We ran r²SCAN on LaMnAgSi2 in I-4m2 and found that its net magnetic moment μ is 0.81 μB/atom.